Calculated properties

Ti2V2C3 in C2/m, No. 12 by DFT (PBEsol) -> average volume per atom 11 Å³/atom
C4H6O5N6 in P2_1, No. 4 by HSE06 hybrid DFT -> calculated energy band gap 3.4 eV
GaSbTe2 in R-3m, No. 166 by r²SCAN+rVV10 (remark: 29% if the elements aren't told apart) -> Wulff area fraction of the main facet family 23 %
CaZr63 in Im-3m, No. 229 by r2SCAN meta-GGA -> formation enthalpy 0.1 eV/atom
Ba3NiO4 in R-3c, No. 167 by HSE06 hybrid DFT -> calculated energy band gap 3.5 eV
Ta2Mo2C3 in C2/m, No. 12, isolated Si solute atom by r2SCAN meta-GGA -> solution energy of Si on the Ta site 2.85 eV, solution energy of Si on the Ta site at saturation 3.93 eV, relaxation volume of Si on the Ta site -3.9 Å^3
Cu2ZnSiSe3S in Cm by an optimally tuned hybrid (PBE-based) -> tuned short-range Fock exchange fraction α 26.8 %, Wannier function spread (tuning orbital) 0.75 Å²
double perovskite La2MgGeO6 by r²SCAN+rVV10 -> average volume per atom 12 Å³/atom
Cu2InO4 in I4_1/a, No. 88, compare: mixture by RPBE -> RPBE equilibrium volume 11.12 Å³/atom, E_form (GGA-RPBE) -0.714 eV/atom, maximum local magnetic moment (RPBE) 0.36 μB
orthorhombic TlNO3 by a search for surface states (r²SCAN) (remark: may differ on a face or cut of like energy) -> surface band gap (semilocal DFT) 3.29 eV
RhPt3 in I4/mmm, No. 139 by r2SCAN meta-GGA -> average volume per atom 15 Å³/atom
Ni2Si(114) surface in I4/mmm, No. 139, treated as non-magnetic by r2SCAN meta-GGA -> vacuum work function 4.9 eV; vs experimental value: Ni2Si (Pnma): work function = 4.94 eV
Mg2ZnO3 in P-3m1, No. 164 by evGW0 from r²SCAN -> minimum direct band gap (evGW0) 6.40 eV
CuCdAlTe3(11-2) surface in Cm, No. 8 by r2SCAN meta-GGA -> surface energy γ 0.4 J m⁻²
Sc4Hf3O12 in P-1, No. 2, palladium substituting for scandium (Pd_Sc) by the study of a defect (r²SCAN, against HSE06's band edges) -> defect formation energy at mid-gap under the most favorable growth conditions 1.09 eV
Lu4Zr3O12 in P-1, No. 2 by r2SCAN meta-GGA -> electron polaron level below the CBM 1.54 eV, E_ST (electron) 0.54 eV, energy level below the CBM of an electron self-trapped on Zr 1.54 eV